Simulation summary

triclinic K2HgZn2Br6 (space group P-1); r2SCAN+rVV10; V/N: 32.5 Å³/atom
tetragonal K2MnCrCl6 (space group I4/m); r2SCAN+U+rVV10; V/N: 24.3 Å³/atom
Fe(SO4)2 (space group C2/m); r2SCAN+U+rVV10; V/N: 12.7 Å³/atom
tetragonal Mg2ZrPd3 (space group P4/mmm); r²SCAN; V/N: 16.6 Å³/atom
monoclinic KV2IO8 (space group C2/m); r²SCAN; V/N: 16.6 Å³/atom
orthorhombic Pd2Pt3Zn (space group Fddd); r²SCAN; V/N: 14.8 Å³/atom
Cs2KMgF6 (space group Fm-3m); r²SCAN; V/N: 18.7 Å³/atom
monoclinic AuNpI6 (space group C2/m); r2SCAN+rVV10; V/N: 39.8 Å³/atom
rhombohedral Mg8Ag6Sn (space group R-3); r²SCAN; V/N: 20.9 Å³/atom
rhombohedral Y3Ir7B2 (space group R-3m); r²SCAN; V/N: 15.7 Å³/atom
tetragonal CaMg9Pt2 (space group I41/amd); r²SCAN; V/N: 21.4 Å³/atom
orthorhombic Y4C2PH (space group Cmcm); r²SCAN; V/N: 17.7 Å³/atom
orthorhombic NaCe(CO3)2 (space group Pmc21); r2SCAN+U; V/N: 11.8 Å³/atom
monoclinic Cu3AsS3 (space group C2/c); r²SCAN; V/N: 17.7 Å³/atom
monoclinic Zr6Sb2N (space group C2/m); r²SCAN; V/N: 20.4 Å³/atom
monoclinic Cs2Ag2PaTe4 (space group C2/m); r2SCAN+rVV10; V/N: 35.4 Å³/atom